| compound | space group | case | functional | remark | result |
|---|---|---|---|---|---|
| Si dangling bond (backed by two Si and one O) near the interface of SiO2 on Si(001) under 1.5% biaxial tension | - | 0.7 Å into the Si from interface 2, total charge 0, reaction: Si• + H2 → Si-H + H | LC-ωPBE + transition-state theory with a kT/h prefactor | one path at one site in one model; the released atom ends up bonded, not free; the same calculation in HSE06 missed its lab check | order of magnitude, log10(k/s⁻¹), of the forward rate with zero-point vibrational energy correction at 125 °C 4.3; order of magnitude, log10(k/s⁻¹), of the forward rate with zero-point vibrational energy correction at 400 °C 8.1 |
| amorphous SiO2 with 4.1 Si-CH3 per nm² | - | band of the rock of CH3 bonded to Si (mixed with the motion of the slab's own bonds; the higher in wavenumber of 2 such; 11 modes per cell), A_cell = 1.5 nm² | r2SCAN+rVV10 | not checked against measurements; one small patch, and a learned potential made the glass; less sure, as it couples to atoms that were held | IR band intensity per simulation cell (electric field along the surface normal) 140 km/mol |
| Σ9 (771)/(-5-57)[1-10] asymmetric tilt grain boundary in diamond-cubic Si | - | - | r2SCAN | a lower structure may exist; may depend on the cell's size | largest interstitial site radius, taken to the nearest atomic centre rather than the atom's surface 2.80 Å |
| the gas-phase dissociation PCl2(NHtBu)⁻ (in loosely held pieces) → PCl(NHtBu) + Cl⁻ | - | - | ωB97M-V//ωB97X-D3(BJ) | not checked against measurements | fragmentation energy at 0 K 0.99 eV |
| β-Si3N4 (0001) slab with 6.0 surface NH2 and 6.0 surface NH per square nanometer | - | etch step (*N)2SiF2 + CH2F2(g) → (*N)SiF3 + *N(CH2F) (CH2F2 breaking the Si-N back bond; once the site has reacted with 1 HF; the site also has a dative bond to *NH2), A = 1.50 nm² per surface cell | r2SCAN+rVV10 | - | r(Si-F) at the TS, bond formed 1.80 Å; r(N-C) at the TS, bond formed 2.44 Å; r(F-C) at the TS, bond broken 2.15 Å; r(Si-N) at the TS, bond broken 1.93 Å; ω_imag at the TS, lower bound on its absolute value 252 1/cm |
| hydroxylated monoclinic HfO2(-111), with 2.3 terminal OH and 2.3 bridging OH per nm² | - | C atom (in C13H17Hf; bonded to 3 C and Hf; one of 2 alike) of the adsorbed product of the step O-H* + Hf(MeCp)2Me(OMe) → O-Hf(MeCp)2Me* + MeOH, coverage 0.76 per nm² | HSE06 ΔSCF on r2SCAN+rVV10 geometries | its lab check passed, but had no case like this; the product may have lower forms | binding energy E_b of the carbon 1s level with respect to the vacuum level of the surface without adsorbates (calibrated to one measured line) 289.70 eV |
| Cu | Fm-3m | Al_Cu–P_Cu defect pair, supercell of 108 sites, pair distance 2.71 Å, ideal sites 2.53 Å apart, 4 shared host neighbours | PBEsol on rescaled r2SCAN geometries | the same calculation in r2SCAN missed its lab check on indium's pairs in Cu and Ag | binding energy (positive for attraction) -0.120 eV |
| Ru(0001) (clean) | - | loss peak (mostly the B-F stretch of F bonded to B) in the infrared difference spectrum (after less before, reacting groups only, field normal to the surface, 20 cm-1 line width) of the step F* + BF2* → BF3 (earlier: BF3 dissociates at its bond to F), A_cell = 1.0 nm² | r2SCAN+rVV10 | not checked against measurements; the product may have lower forms | infrared (IR) absorption intensity lost per simulation cell, as for one line of the same height 110 km/mol |
| CaCu4In | F-43m | r2SCAN structure | LAK + Boltzmann transport with a constant mean free path | the same calculation in r2SCAN missed its lab check; the mean Hall coefficient's sign depends on the scattering that is assumed | n_H(295 K) from the magnitude of the mean Hall coefficient 27.0 ×10²² cm⁻³; Hall mobility per nm of mean free path at 295 K 0.193 cm²/Vs |
| cyclic fragment cyclo[C(CH3)(SiI3)CHCHCHCH] on the Si-terminated PtSi(011) slab (cell axes b < a < c) | - | - | optB88-vdW//rev-vdW-DF2 | the same calculation in rev-vdW-DF2 missed its lab check | adsorption energy E_ads (negative = bound) -1.90 eV; ΔE_form (ref. CH4(g), SiH4(g), HI(g), H2(g)) 2.39 eV |
| gas-phase reaction [ZnCl(SH)]2 → 2 ZnCl(SH) | - | - | a collision-limit estimate on ωB97M-V//PBE0-D3(BJ) | not checked against measurements | upper bound on log10(k∞/s⁻¹) at 200 °C 8.1; upper bound on log10(k∞/s⁻¹) at 300 °C 9.9; upper bound on log10(k∞/s⁻¹) at 400 °C 11.2 |
| gaseous FeF2(CO)2⁻ | - | quartet, anion of: dicarbonyldifluoroiron | ωB97X-D3(BJ) | a ground state's spin is unsure | q_Hirshfeld(Fe) 0.15 e; Hirshfeld charge on each F atom -0.43 e; stockholder (Hirshfeld) charge on each carbon monoxide ligand -0.14 e; integrated spin density on the Fe atom (Hirshfeld partitioning) 3.18; Hirshfeld spin population per F atom 0.11; ρ_spin per CO ligand (Hirshfeld) -0.20 |
| hydroxyl-covered (0001) face of alpha-Al2O3 with 15.3 bridged OH groups/nm² | - | band of the symmetric Mo-F stretch of F bonded to Mo (mixed with the Al-O stretch of OH bonded to two Al; bend of OH bonded to two Al; one mode per cell) at the reacting site after the step O-H* + MoF6 → O-MoF5* + HF, A_cell = 1.4 nm² | rev-vdW-DF2 | the product may have lower forms | average length of the stretching bonds 1.878 Å |
| gaseous BF(OH)2 | - | name: fluorodihydroxyborane | ωB97M-V without VV10//ωB97X-D3(BJ) | not checked against measurements | mean static electronic polarizability ⟨α⟩ 3.57 Å3 |
| amorphous InGaZnO4 | - | Zn atom (neighbours O at 1.86 and 1.92 Å; nearest metal Ga at 2.70 Å; 1.83 Å from the defect) with the most spin in its sphere at an O vacancy (charge +1; the missing O was bonded to 1 Ga and 2 Zn; nearest metals Zn at 1.8 Å, Ga at 1.8 Å, Zn at 2.3 Å, Zn at 2.6 Å and Zn at 3.2 Å) | LAK on r2SCAN geometries | a learned potential made the glass; it may ionize in a larger cell; this form is never the stable one in HSE06 | atomic s spin population ρ_s in the PAW sphere 0.075 electrons; p contribution to the atom's net spin in its projector augmented-wave (PAW) sphere 0.061 electrons; n_d↑ − n_d↓ in the atom's PAW sphere 0.009 electrons |
| Al3Sc | Pm-3m | L12-ordered, fully relaxed [110] tensile test | RPBE | the same calculation in r2SCAN missed its lab check | tensile σ_ideal (first true-stress peak) 9.07 GPa |
| gas-phase electron-impact dissociative ionization Ga(O2CH) + e⁻ → O2CH⁺ (rearranged) + Ga + 2e⁻ | - | - | ωB97M-V//ωB97X-D3(BJ) | not checked against measurements | thermochemical threshold E_th(0 K) 12.26 eV |
| additional germanium atom in the amorphous SiO2 matrix | - | defect charge +1, E_F at mid-gap, mean over cells (lowest-energy site in each) | r2SCAN+rVV10 on r2SCAN geometries | not checked against measurements; a learned potential made the glass | formation energy with μ_Ge = E(bulk Ge) 2.74 eV; solution energy with a gas-phase Ge atom as reference -1.32 eV |
| pristine rutile TiO2(110) | - | surface O atom (bonded to 2 Ti, and to Mo of the adsorbate; level with the adsorbate-free surface's top heavy atom; one of 2 alike) beside the adsorbed product of the step MoO2Cl2 → MoO2Cl* + Cl*, coverage 0.87 × 10¹⁴ cm⁻² | r2SCAN ΔSCF on r2SCAN+rVV10 geometries | its lab check passed, but had no case like this; the product may have lower forms | binding energy E_b of the oxygen 1s level with respect to the vacuum level of the surface without adsorbates (calibrated to one measured line) 535.98 eV; O 1s chemical shift referenced to the substrate's own O 1s line -0.08 eV; initial-state contribution to the O 1s core-level shift relative to the substrate peak -0.10 eV; final-state relaxation term in BE(O 1s) − BE(substrate O 1s) 0.02 eV |
| amorphous In-Ga-Zn-O (In:Ga:Zn = 1:3:2) | - | O atom (neighbours Ga at 1.86 Å (which has 4 O), Ga at 1.88 Å (4 O), Zn at 1.95 Å (4 O); 2.41 Å from the defect) at an O vacancy holding one H (charge +1; as H on metal; the missing O was bonded to 2 In, 1 Ga and 1 Zn; nearest metals In at 2.1 Å, In at 2.2 Å, Ga at 2.2 Å, Zn at 2.6 Å and Zn at 3.6 Å) | r2SCAN | not checked against measurements; a learned potential made the glass; without the cell's charged background, about 0.2 eV higher per unit of positive charge; with the core hole its sign may differ | ΔE_B(O 1s, initial state) with respect to the pristine-film O average 0.30 eV; change in the atom's initial-state O 1s binding energy on introducing the defect 0.57 eV |
| gas-phase dissociative electron attachment e⁻ + SiF3(NEtMe) → SiF3⁻ + NEtMe | - | - | ωB97M-V//ωB97X-D3(BJ) | not checked against measurements | thermochemical threshold E_th(0 K) 2.02 eV |
| binding of the CHN4⁻ anion to [Cu(H2O)6]²⁺ yielding [Cu(CHN4)(H2O)4]⁺ + 2 H2O in water | - | ligand, in any protonation state: tetrazolate | LC-ωPBE-D3(BJ)/SMD//B3LYP-D4 with no outer waters | the same calculation in ωB97M-V/SMD missed its lab check; the method's mean absolute error on like measurements is 8.8 log units | decadic logarithm of the complexation constant at 25 °C 11.7 |
| T-phase (P42/nmc) Hf0.5Zr0.5O2 (110) film with 8 layers of metal ions and vacuum on both sides | - | indices in the a, b, c = 3.6, 3.6, 5.2 Å setting, Hf/Zr alternating plane by plane, adsorbate-free | r2SCAN+rVV10 | not checked against measurements; it may have no barrier to the lower form; only metastable | mean QTAIM charge of the cations in cation plane 1 from the surface (top and bottom averaged) 2.60 e; mean QTAIM charge of the cations in cation plane 2 from the surface (top and bottom averaged) 2.67 e; mean QTAIM charge of the cations in cation plane 3 from the surface (top and bottom averaged) 2.67 e; mean QTAIM charge of the cations in cation plane 4 from the surface (top and bottom averaged) 2.68 e |
| 4H-SiC(0001) slab with one OH adsorbed on each top-layer Si atom | - | etch step (*C)3Si(OH) + HF(g) + H2O(g) → (*C)3SiF + H2O(g) + H2O(g) (HF replacing OH, with H2O as the proton's relay), 0.98 nm² slab model | HSE06-D3(BJ)//r2SCAN+rVV10 with a ωB97M-V cluster correction | not checked against measurements; on the hexagonally stacked one of this polytype's two terraces | total binding energy of the two coadsorbed reactants relative to the free molecules and surface (negative if bound) -0.92 eV; ΣE(isolated products) − ΣE(isolated reactants) -0.12 eV; reaction energy ΔE_r (free reactants to adsorbed products, desorption excluded) -1.14 eV; total desorption energy of the two gaseous products 1.01 eV |
| sinoite (Si2N2O) | - | vacant N site (Va_N), charge -2, spin 1/2, about C1 symmetry, nucleus: O with 2 Si at 1.61 to 1.68 Å, 3.44 Å from the atom with the most spin | DD-PBE0 on HSE06 geometries | - | isotropic part of the ¹⁷O hyperfine tensor -9.58 MHz; A_dip(¹⁷O) (A∥ = A_iso + 2A_dip) -2.79 MHz; C_Q(¹⁷O) -4.54 MHz; N↑ − N↓ in the atom's Voronoi cell 0.018 electrons |
| dissociation of adsorbed cyclo[CH(O)CH2CH2CHCHCH] into cyclo[CH(O)CH2CHCHCHCH]* and H* on Mo(110) | - | - | optB88-vdW//rev-vdW-DF2 | not checked against measurements | reaction energy with each species adsorbed separately -0.55 eV |
| isolated neutral Ba–Hf diatomic system | - | most stable electronic state found | scalar-relativistic r2SCAN | - | energy difference ΔE between the second-lowest and lowest electronic configurations found at a separation of 2 Å 0.11 eV; energy difference ΔE between the second-lowest and lowest electronic configurations found at a separation of 2.2 Å 0.20 eV; energy difference ΔE between the second-lowest and lowest electronic configurations found at a separation of 2.4 Å 0.19 eV; energy difference ΔE between the second-lowest and lowest electronic configurations found at a separation of 2.6 Å 0.26 eV |
| Cl at the coherent interface of Ir(111) with Ru(0001) | - | one solute atom per 0.77 nm², matched at 1:1 surface cells, rotated by 0°, Ru strained by 0.5% and 0.5% | PBEsol | the same calculation in r2SCAN missed its lab check; an idealized interface, with no sites tried inside the Ru; the conductor would break within itself first | free-surface minus interface segregation energy per solute atom (Rice-Wang, negative = embrittling), with the solute on the Ru fracture surface -6.12 eV |
| gas-phase reaction SnMe3(OtBu) → SnMe3 + OtBu | - | - | r2SCAN-D4//PBE0-D3(BJ) | not checked against measurements | bond dissociation enthalpy, ΔH_298 324.8 kJ/mol |
| unfunctionalized hexagonal La2O3(0001) | - | reaction La* + MoF6(g) → [1 Mo in La's place, with 3 F adsorbed]* + LaF3(g) at a top La atom (originally bonded to 6 O), A = 1.20 nm² per surface cell | HSE06-D3(BJ)//r2SCAN+rVV10 | not checked against measurements | reaction energy for the conversion step -4.60 eV |
| zinc blende Si0.5Ge0.5 | F-43m | C interstitial (C_i), an ordered alloy, charge +1, spin 1/2, about C2v symmetry, nucleus: Si with 1 C at 1.84 Å and 3 Ge at 2.38 to 2.52 Å, 1.84 Å from the atom with the most spin, mean of 2 alike | HSE06 | sensitive to the k-mesh; rough, as it's sensitive to the k-mesh; the isotropic part lacks core polarization | ²⁹Si principal hyperfine coupling constant (smallest in magnitude) 32.4 MHz; ²⁹Si hyperfine parameter A_2 (principal values ordered by magnitude) 33.9 MHz; ²⁹Si principal hyperfine coupling constant of largest magnitude 34.9 MHz |
| HfSiO4 | I41/amd | vacant O site (Va_O), spin magnetic moments of 0 and 1 μB in charge states 0 and -1, respectively | HISS | one charge is never the lowest (negative U); such values missed their lab check | vertical photoionisation energy for electron release from charge state -1 2.80 eV; E_em^vert (h⁺ capture, initial q = -1) 5.41 eV; E_abs for hole photoemission to the valence band from q = 0 (vertical) 8.17 eV |